First-principles data

* wurtzite GaN (space group P63mc), Zn on Ga's site next to Zn on Ga's site, charge 0, spin 1, about Cs symmetry, nucleus: Ga with 4 N at 1.92 to 1.96 Å, 3.83 Å from the atom with the most spin: PBEsol on HSE06 geometries (remark: probably depends on the cell's size; the isotropic part lacks core polarization) ⁶⁹Ga isotropic hyperfine coupling -21.1 MHz, Ga-69 dipolar hyperfine constant A_dip (A∥ = A_iso + 2A_dip) 0.41 MHz
* Au at the coincidence interface of Cu(111) with Si-terminated 3C-SiC(111), one solute atom per 0.72 nm², matched at 13:9 surface cells, rotated by 13.9°, SiC strained by -1.4% and -1.4%: RPBE (remark: the same calculation in r2SCAN missed its lab check; an idealized interface, with no sites tried inside the SiC; the conductor would break within itself first; includes a transfer of charge that parted faces wouldn't have) Rice-Wang embrittlement energy per solute atom, signed negative for embrittlers and positive for cohesion enhancers, solute ending up on the SiC fracture surface -0.41 eV
* Si0.5Ge0.5(100)-(2×1), with one Cl on each dimer atom, etch step (*Si)GeCl3 → *SiCl + GeCl2(g) (GeCl2 leaving; once the site has reacted with 2 HCl), at the Ge that starts bonded to Cl at 2.15, Cl at 2.15, Cl at 2.15 and Si at 2.43 Å, whose 2.15 Å bond breaks, whose 2.43 Å bond breaks, 1.22 nm² cell: HSE06-D3(BJ)//r2SCAN+rVV10 (remark: not checked against measurements; includes the strain of a crowded layer; may include the relief of strain in an etched pit; one random arrangement of the alloy) ΔEr with products still adsorbed -0.15 eV
* single Pt_Ti substitution 4.2 Å below the (100) surface of TiN: r2SCAN+rVV10 on rescaled rev-vdW-DF2 geometries (remark: the same calculation in rev-vdW-DF2 missed its lab check on pure metals) Pt_Ti defect formation energy with chemical potentials from solid Pt and solid Ti 7.67 eV